DFT results

PBEsol+DMFT gives Te(Se) (site 2 of 3) in GaMnLa3Se7 (P63) (1-in-28 replacement) (remark: not the ground state) a maximum PM-phase persistent d-shell moment of 4.746 μ_B and a largest instantaneous d-electron local moment of 4.773 μ_B.

PBEsol+DMFT gives the (10-10) surface of CrRh2 (P-62m) (6.1 Å film) a maximum PM-phase persistent d-shell moment of 3.939 μ_B and a largest instantaneous d-electron local moment of 4.105 μ_B.

PBEsol+DMFT gives NbCaO3 (R-3m) a maximum PM-phase persistent d-shell moment of 0.189 μ_B, a largest instantaneous d-electron local moment of 1.489 μ_B and a quasiparticle mass enhancement factor m*/mb of 1.205.

PBEsol+DMFT predicts that Rh3ReAs4 (Pm) has a maximum PM-phase persistent d-shell moment of 0.069 μ_B, a largest instantaneous d-electron local moment of 1.191 μ_B and a quasiparticle mass enhancement factor m*/mb of 1.054.

PBEsol+DMFT gives neutral V(Se) in MnY2Se4 (Fd-3m) (28 atoms per supercell) a maximum PM-phase persistent d-shell moment of 4.841 μ_B and a largest instantaneous d-electron local moment of 4.858 μ_B.

PBEsol+DMFT gives the (100) surface of LaNi2GeN (Cmcm) (5.5 Å film) a maximum PM-phase persistent d-shell moment of 0.149 μ_B, a largest instantaneous d-electron local moment of 1.082 μ_B and a quasiparticle mass enhancement factor m*/mb of 1.321.

PBEsol+DMFT predicts that NiSrH6 (R-3m) has a maximum PM-phase persistent d-shell moment of 0.013 μ_B and a largest instantaneous d-electron local moment of 0.987 μ_B.

PBEsol+DMFT gives Ga4RhLaSiGe (P4mm) a maximum PM-phase persistent d-shell moment of 0.000 μ_B, a largest instantaneous d-electron local moment of 1.140 μ_B and a quasiparticle mass enhancement factor m*/mb of 1.008.

PBEsol+DMFT predicts that the (110) surface of Mn2FeGa (F-43m) (6.0 Å film) has a maximum PM-phase persistent d-shell moment of 3.301 μ_B and a largest instantaneous d-electron local moment of 3.501 μ_B.

PBEsol+DMFT predicts that Ba2RhNi (R3m) has a maximum PM-phase persistent d-shell moment of 0.194 μ_B, a largest instantaneous d-electron local moment of 1.011 μ_B and a quasiparticle mass enhancement factor m*/mb of 1.191.

PBEsol+DMFT predicts that the (010) surface of Ca2CrNbO6 (P21/c) (8.2 Å film) (remark: not the ground state) has a maximum PM-phase persistent d-shell moment of 2.897 μ_B and a largest instantaneous d-electron local moment of 3.042 μ_B.

PBEsol+DMFT predicts that a (001)-oriented Mn2Ge surface (I4/mmm) (film thickness 12.3 Å) has a maximum PM-phase persistent d-shell moment of 3.641 μ_B and a largest instantaneous d-electron local moment of 3.765 μ_B.

PBEsol+DMFT predicts that a neutral Co-on-Fe antisite (site 1 of 2) in Fe3Co4 (I4/mmm) (35-atom cell) has a maximum PM-phase persistent d-shell moment of 2.377 μ_B and a largest instantaneous d-electron local moment of 2.659 μ_B.

PBEsol+DMFT gives AlRuNbMg (F-43m) a maximum PM-phase persistent d-shell moment of 0.030 μ_B and a largest instantaneous d-electron local moment of 1.743 μ_B.

PBEsol+DMFT predicts that Ni2Co4Mn (Cm) has a maximum PM-phase persistent d-shell moment of 0.862 μ_B, a largest instantaneous d-electron local moment of 2.227 μ_B and a quasiparticle mass enhancement factor m*/mb of 2.051.

PBEsol+DMFT predicts that Pd7NiPtFeMn2 (Cm) has a maximum PM-phase persistent d-shell moment of 4.056 μ_B and a largest instantaneous d-electron local moment of 4.140 μ_B.

PBEsol+DMFT gives In5TiSc4 (P4/mmm) a maximum PM-phase persistent d-shell moment of 0.486 μ_B, a largest instantaneous d-electron local moment of 1.713 μ_B and a quasiparticle mass enhancement factor m*/mb of 1.087.

PBEsol+DMFT gives a (0001)-oriented NiFe4 surface (R-3m) (film thickness 10.0 Å) a maximum PM-phase persistent d-shell moment of 2.203 μ_B and a largest instantaneous d-electron local moment of 2.607 μ_B.

PBEsol+DMFT gives a (11-20)-oriented MnYC2 surface (P63/mmc) (film thickness 5.0 Å) (remark: doubtful: the cells may differ in a second way, such as a distortion that only some of them made, so their differences needn't come from the stated change) a maximum PM-phase persistent d-shell moment of 1.767 μ_B and a largest instantaneous d-electron local moment of 2.526 μ_B.

PBEsol+DMFT gives neutral V(Cr) in Al2CuCr (P4/mmm) (32 atoms per supercell) a maximum PM-phase persistent d-shell moment of 2.385 μ_B and a largest instantaneous d-electron local moment of 2.919 μ_B.

PBEsol+DMFT predicts that Ti2CoZn (P4/mmm) has a maximum PM-phase persistent d-shell moment of 0.446 μ_B and a largest instantaneous d-electron local moment of 1.684 μ_B.

PBEsol+DMFT predicts that neutral V(Mn) in Ni2MnSc2 (C2/m) (30 atoms per supercell) has a maximum PM-phase persistent d-shell moment of 3.320 μ_B and a largest instantaneous d-electron local moment of 3.505 μ_B.

PBEsol+DMFT predicts that Hg(Cu) in MnCu2GeS4 (I-42m) (1-in-8 replacement) has a maximum PM-phase persistent d-shell moment of 4.740 μ_B and a largest instantaneous d-electron local moment of 4.769 μ_B.

PBEsol+DMFT gives Fe substituting for Co in CoPtNi2 (I4/mmm) (1 in 8) a maximum PM-phase persistent d-shell moment of 2.657 μ_B and a largest instantaneous d-electron local moment of 2.852 μ_B.

PBEsol+DMFT predicts that Ni4MgP2 (P42/mnm) has a maximum PM-phase persistent d-shell moment of 0.058 μ_B and a largest instantaneous d-electron local moment of 0.987 μ_B.

PBEsol+DMFT predicts that CrTiN2 (P-3m1) (remark: not the ground state) has a maximum PM-phase persistent d-shell moment of 2.889 μ_B and a largest instantaneous d-electron local moment of 3.123 μ_B.

PBEsol+DMFT predicts that Ni6CoSb (P4/mmm) has a maximum PM-phase persistent d-shell moment of 1.482 μ_B and a largest instantaneous d-electron local moment of 1.821 μ_B.

PBEsol+DMFT gives a (11-20)-oriented CoW surface (R-3m) (film thickness 5.4 Å) a maximum PM-phase persistent d-shell moment of 0.517 μ_B, a largest instantaneous d-electron local moment of 1.546 μ_B and a quasiparticle mass enhancement factor m*/mb of 1.697.

PBEsol+DMFT predicts that K2PdTe2 (Immm) has a maximum PM-phase persistent d-shell moment of 0.018 μ_B and a largest instantaneous d-electron local moment of 0.705 μ_B.

PBEsol+DMFT gives As substituting for Sb (4-fold site) in Ru9Zn7Sb8 (Fm-3m) (1 in 8) a maximum PM-phase persistent d-shell moment of 0.121 μ_B and a largest instantaneous d-electron local moment of 1.420 μ_B.

PBEsol+DMFT predicts that CoAl6Ge2 (P-62m) has a maximum PM-phase persistent d-shell moment of 0.030 μ_B, a largest instantaneous d-electron local moment of 1.302 μ_B and a quasiparticle mass enhancement factor m*/mb of 1.039.

PBEsol+DMFT predicts that neutral Sr(Na) in RuSr2NaO6 (P21/c) (40 atoms per supercell) has a maximum PM-phase persistent d-shell moment of 0.964 μ_B and a largest instantaneous d-electron local moment of 1.869 μ_B.